First-principles data

When Br5 F1 Hf1 Rb2 [I4mm] is calculated with r²SCAN+rVV10, the cell volume per atom is 32 Å^3/atom. We ran r2SCAN meta-GGA on Au3 Ca4 Pt1 [Pmm2] and found that its average QTAIM charge of Ca is 1.40 e, its average QTAIM charge of Pt is -1.60 e and its average QTAIM charge of Au is -1.34 e. We ran r2SCAN meta-GGA on Fe1 Mg1 Pd6 [P4/mmm] and found that its Mg atomic magnetic moment μ(Mg) is -0.03 Bohr magnetons and its Fe atomic magnetic moment μ(Fe) is 3.53 Bohr magnetons. When Ba2 Ir1 N2 [I4/mmm] is calculated with r2SCAN meta-GGA, the Ba 5p electron count per atom (filled states) is 6.0, the normalized first moment of the occupied Ba 5p projected density of states about EF is -13.58 eV, the Ir 5d electron count per atom (filled states) is 7.4, the normalized first moment of the occupied Ir 5d projected density of states about EF is -3.57 eV, the N 2p electron count per atom (filled states) is 4.3 and the normalized first moment of the occupied N 2p projected density of states about EF is -3.67 eV. We ran r2SCAN meta-GGA on C1 Co1 Y1 [P4/mmm] and found that its L* is 74, its CIE a* is 0.00, its CIELAB yellow-blue coordinate b* is 0.00 and its C*ab is 0.00. We ran r2SCAN meta-GGA on Rh2 Sb1 Sc1 [P4/mmm] and found that its average QTAIM charge of Sc is 1.61 e, its average QTAIM charge of Rh is -0.83 e and its average QTAIM charge of Sb is 0.04 e. We ran r2SCAN meta-GGA on V6 Zn1 [R-3] and found that its avg. Bader vol. (V) is 13.1 Å³ and its avg. Bader vol. (Zn) is 16.1 Å³. We ran HSE06 hybrid DFT on CsLi2TlCl6 [Cm] and found that its calculated Eg is 3.3 eV.